Task: estimate the PBE result for the (010) surface of FeAsS in P21/c (5.6 Å film) (remark: doubtful).
Answer: electron affinity 4.66 eV

Task: estimate the PBE result for the MgS$_{2}$(11$\bar{2}$0) surface in R$\bar{3}$m (21.9-Å-thick slab).
Answer: electron affinity 4.18 eV